DFT results

PBEsol ΔSCF on r2SCAN+rVV10 geometries run on clean C54-TiSi2(001) slab, surface Ti atom (bonded to 8 Si, and to P of the adsorbate; 0.1 Å below the adsorbate-free surface's top heavy atom) beside intact adsorbed PCl3, coverage 0.64 per nm² (remark: its lab check passed, but had no case like this; the thin slab distorts; the surface is metastable, as it has a lower form; at best metastable, as a reacted form is lower) finished: Ti 2p3/2 core-level shift with respect to the substrate line = 0.07 eV
DD-PBE0 on HSE06 geometries run on beta-silicon nitride, Al–Si defect pair (AlSi–SiN), charge +1, spin 1/2, on the N site with 3 Si at a mean 1.73 Å, about C1 symmetry, nucleus: Si with 4 N at 1.71 to 1.76 Å, 4.13 Å from the atom with the most spin (remark: this charge is never the stable one; the isotropic part lacks core polarization) finished: ²⁹Si isotropic hf coupling (Axx + Ayy + Azz)/3 = -14.1 MHz, axial component b of the ²⁹Si hyperfine tensor (A∥ = a + 2b) = -1.66 MHz
r2SCAN on HSE06 geometries run on 4H-silicon carbide, Be–S defect pair (BeSi–SC), 4H polytype, charge +1, spin 1/2, on the hexagonal site of Si and the quasi-cubic site of C, about C1 symmetry, nucleus: C with 4 Si at 1.88 to 1.89 Å, 2.98 Å from the atom with the most spin (remark: in a test radical the isotropic part was over 25% off the all-electron value) finished: isotropic ¹³C hyperfine coupling constant = 10.6 MHz, dipolar part of the ¹³C hyperfine interaction, (A∥ − A_iso)/2 = 5.67 MHz
HSE06 on r2SCAN geometries run on amorphous InZnO_x (In/Zn = 1/1), O atom (bonded to 2 In and 2 Zn at 1.98 to 2.17 Å), defect-free, quenched sample 6 (remark: such values missed their lab check; a learned potential made the glass; the sign means little, as η is near 1) finished: ¹⁷O NMR quadrupolar coupling parameter C_Q = 3.23 MHz
HSE06 ΔSCF on r2SCAN+rVV10 geometries run on bare Cu2O(111) surface, surface O atom (bonded to 2 Cu, and to Si of the adsorbate; level with the adsorbate-free surface's top heavy atom) beside reacted SiH2(NEt2)2 (split into C8H21N2Si (on Cu and O) and H (on Cu)), coverage 0.81 per nm² (remark: its lab check passed, but had no case like this; another termination may be more stable; the surface is metastable, as it has a lower form; includes a rearrangement of the slab; other products may be lower) finished: BE(O 1s) relative to E_vac of the surface prior to adsorption (single-line experimental calibration) = 536.30 eV, O 1s core-level shift with respect to the substrate line = 0.63 eV
r2SCAN run on interstitial fluorine at the coincidence boundary between Al3Sc(111) and the N-terminated (0001) surface of WC-type TaN, one solute atom per 0.87 nm², matched at 1:4 surface cells, rotated by 0°, TaN strained by -1.6% and -1.6% (remark: this method missed its lab check; an idealized interface, with no sites tried inside the TaN; the fracture surfaces are metastable; the conductor would break within itself first) finished: Rice-Wang strengthening energy per solute atom (positive = strengthening, negative = embrittling), solute remaining on the Al3Sc surface = -1.44 eV, change in ideal work of separation per unit area on solute segregation, solute remaining on the Al3Sc surface = -0.27 J m-2
r2SCAN+rVV10 run on hydroxylated anatase TiO2(001) (4.7 nm⁻² terminal OH) with 4.7 nm⁻² adsorbed HF, removal of one surface atom as H2O(g), 1.28 nm² cell (remark: not checked against measurements; a rebuilt layer, which a real surface needn't reach; an upper bound) finished: removal energy at the easiest site found, with any ligands taken from the surface = 0.89 eV
HSE06 run on HZO in Pc, C–La defect pair (CO–LaZr), polar orthorhombic phase, Hf and Zr in alternate (001) planes, charge 0, spin 1/2, on the O site with 1 Hf and 2 Zr at a mean 2.11 Å, about C1 symmetry, nucleus: La with 7 O at 2.33 to 2.97 Å and 1 C at 2.53 Å, part of the defect, 2.53 Å from the atom with the most spin finished: N↑ − N↓ in the atom's Voronoi cell = 0.022 electrons, atomic p spin population ρp (PAW sphere) = 0.001 electrons, Nd↑ − Nd↓ in the atom's PAW sphere = 0.008 electrons, f-projected spin magnetization within the atom's PAW sphere = 0.004 electrons
r2SCAN on r2SCAN+rVV10 geometries run on pristine Ta(110), surface Ta atom (bonded to H and 10 Ta, and to C of the adsorbate; 0.1 Å above the adsorbate-free surface's top heavy atom; one of 3 alike) beside reacted InMe3 (split into CH3In (on Ta) and 2 × CH3 (on Ta)), coverage 0.81 per nm² (remark: other products may be lower) finished: ground-state q_Bader(Ta) = 0.13 e, Bader charge of Ta with the core hole (hole charge included) = -0.58 e
r2SCAN-D4/SMD//B3LYP-D4 run on Ga-As bond oxidation in an aqueous medium with HO2⁻ as the oxidant (GaAs represented by a Ga(OH)2(H2O)-AsH2 cluster), 3 further explicit waters, etchant at 1 mol/L, multistep oxidation (remark: this method missed its lab check; includes the metal's uptake of water; the metal may hold too few waters) finished: G(TS1) − G(separated reactants) for As–O formation and O–O scission at 25 °C = 5.4 kJ/mol, free energy of the hydrogen-transfer transition state TS2 with respect to the isolated reactants at 25 °C = -236.8 kJ/mol, ΔG_INT2 vs. infinitely separated reactants, intact bond and no new non-aqua ligand at the metal after oxidant scission, 25 °C = -298.7 kJ/mol, free-energy change at 25 °C on going from the isolated reactants to the third transition state (formation of the Ga-O bond) = -270.6 kJ/mol
r2SCAN+rVV10//rev-vdW-DF2 run on Ni(PF3)4 adsorbed on Al/Ni-terminated NiAl(110) precovered with 1.8 CH3CH(CH2)CH3 per nm², 1.64 nm² cell (remark: the same calculation in rev-vdW-DF2 missed its lab check on clean surfaces) finished: adsorbate binding energy (negative = attractive) = -0.73 eV, adsorption energy difference from the bare surface (positive if weaker) = -0.21 eV
HSE06 on r2SCAN geometries run on amorphous In-Ga-Zn oxide (In:Ga:Zn = 1:4:1), In atom (bonded to 5 O; to 6 O without the defect; 2.54 Å from the defect) at an O vacancy holding one H (charge +1; as H on metal; the missing O was bonded to 1 In and 3 Ga; nearest metals Ga at 1.9 Å, Ga at 2.1 Å, Ga at 2.5 Å, In at 2.5 Å and Ga at 3.2 Å) (remark: such values missed their lab check, which had only other elements; a learned potential made the glass) finished: ¹¹⁵In C_Q = 227 MHz
transition-state theory with Eckart tunneling on ωB97M-V//ωB97X-D3(BJ) run on gas-phase oxidative addition Mo(CH2CHCH2)Cp(CO) + CH4 → MoH(CH2CHCH2)(CH3)Cp(CO) (remark: this method missed its lab check on rates; may be far slower at low pressure) finished: log10 of the fraction of collisions leading to reaction at 100 °C (high-pressure limit) = -10.6, log10 of the fraction of collisions leading to reaction at 200 °C (high-pressure limit) = -9.3, log10 of the fraction of collisions leading to reaction at 300 °C (high-pressure limit) = -8.4, log10 of the fraction of collisions leading to reaction at 400 °C (high-pressure limit) = -7.8
optB88-vdW//rev-vdW-DF2 run on CH2CCH* → CH2C* + CH* on Al-terminated Ni2Al3(10-11) (remark: not checked against measurements) finished: ΔE_rxn (species adsorbed separately) = -0.80 eV
harmonic transition-state theory on r2SCAN+rVV10//rev-vdW-DF2 run on dissociation of adsorbed N2H4 into 2 adsorbed NH2 on Mo(321) at an acac precoverage of 1.8 nm⁻², 1.67 nm² cell, acac: acetylacetonate (remark: the same calculation in rev-vdW-DF2 missed its lab check on clean surfaces' barriers; the layer has a lower arrangement that the search missed; any barrier to entering the layer is left out) finished: log10 of the reactive uptake coefficient at 300 °C, excluding site blocking by the layer = 0.0
r2SCAN run on amorphous In-Ga-Zn-O (In:Ga:Zn = 3:1:1), O atom (bonded to 3 In and 1 Zn; 3.58 Å from the defect) at an O vacancy (charge 0; the missing O was bonded to 2 In and 2 Zn; nearest metals Zn at 1.6 Å, Zn at 1.8 Å, In at 1.8 Å, In at 2.5 Å and Zn at 3.7 Å) (remark: not checked against measurements; a learned potential made the glass; with the core hole its sign may differ) finished: O 1s binding energy shift in the initial-state approximation, relative to the O mean in the pristine film = -0.07 eV, O 1s BE shift (initial state only, same atom, defective minus pristine) = -0.03 eV
r2SCAN run on amorphous In-Ga-Zn-O (In:Ga:Zn = 1:3:2), O atom (bonded to 2 Ga and 1 Zn; 2.55 Å from the defect) (the lower in coupling of 2 such) at interstitial H (charge -1; as H on metal; nearest metals Ga at 1.8 Å, In at 2.1 Å, Ga at 2.5 Å, Zn at 2.6 Å and Ga at 2.6 Å) (remark: such values missed their lab check; a learned potential made the glass; usually not the lowest form at this charge) finished: ¹⁷O NMR quadrupolar coupling parameter C_Q = 5.58 MHz, ηQ = 0.36
r2SCAN+rVV10 run on amorphous SiO2 of low density, reaction Si-O + NH3 → Si-NH2 + H-O of one molecule with one Si-O bond, at one 1.63 Å bond picked as typical, with the attacked Si bonded to 4 O, and the leaving O to 2 Si at an angle of 127° to the bond, with the molecule beside it, before it reacts (remark: the glass is a bond-switching model; other bonds change too) finished: internuclear distance r between the attacked silicon and the leaving oxygen = 1.64 Å, separation between the Si under attack and the incoming molecule's N = 3.64 Å, distance between the N of the molecule and the transferred H = 1.02 Å, separation between the departing oxygen and the hydrogen being transferred = 2.35 Å
HSE06-D3(BJ)//r2SCAN+rVV10 run on bare β-Ga2O3(010), etch step *Ga + *OH + HCl(g) → *Ga-Cl + H2O(g) (HCl turning OH into H2O; once the site has reacted with 1 HCl), 1.37 nm² cell (remark: not checked against measurements; a barrierless path may exist; a higher saddle may lie on the way; includes a rearrangement after desorption; the surface is metastable, as it has a lower form) finished: ΔE_overall (maximum of later-state minus earlier-state energy, incl. desorption) = 1.32 eV
rev-vdW-DF2 run on ScI3 on the Al/Sc-terminated (111) surface of Al3Sc at an initial C2H5 coverage of 5.2 nm⁻², 1.16 nm² cell finished: longest Sc–I bond in the adsorbed species = 2.72 Å
HSE06 on r2SCAN geometries run on amorphous InZnO_x (In/Zn = 1/2), O atom (bonded to 3 In and 1 Zn at 2.05 to 2.24 Å), defect-free, quenched sample 5 (remark: such values missed their lab check; a learned potential made the glass) finished: ¹⁷O NMR quadrupolar coupling parameter C_Q = 1.25 MHz
PBEsol on rescaled r2SCAN geometries run on iridium in Fm-3m, (111) cleavage through a layer of substitutional Sc on Ir sites, 3.91 Sc per nm² or 1 per 4 primitive cells of the plane, neutral cell, cut between atomic planes 2.22 Å apart (remark: not checked against measurements) finished: change in rigid work of separation per Sc atom relative to the pure crystal = 0.02 eV, critical stress σc for rigid cleavage, estimated at the r²SCAN peak-stress opening = 42.1 GPa, relative change in maximum cleavage stress with respect to the pristine crystal, estimated at the separation where the r²SCAN traction peaks = -5.9 %
r2SCAN+rVV10 run on OH-terminated amorphous InGaZnO4 (6.9 OH nm⁻²), reaction O-H* + ZrCl4 → O-ZrCl3* + HCl (first ligand exchange), 1.16 nm² cell (remark: not checked against measurements; includes a rearrangement of the surface; one patch of a glass that a learned potential made; other bonds change too) finished: energy change on reactant adsorption (adsorbed minus separated) = -2.96 eV
transition-state theory with Eckart tunneling on ωB97M-V//ωB97X-D3(BJ) run on isolated-molecule (gas-phase) reaction Al(CH3CH(CH3)O)(CH3)2 + CH3CH2OH → Al(CH3CH(CH3)O)(CH3CH2O)(CH3) + CH4 (remark: this method missed its lab check on rates; overstated, as the saddle lies below the reactants) finished: log10 of the fraction of collisions leading to reaction at 100 °C (high-pressure limit) = -4.8, log10 of the fraction of collisions leading to reaction at 200 °C (high-pressure limit) = -5.2, log10 of the fraction of collisions leading to reaction at 300 °C (high-pressure limit) = -5.5, log10 of the fraction of collisions leading to reaction at 400 °C (high-pressure limit) = -5.6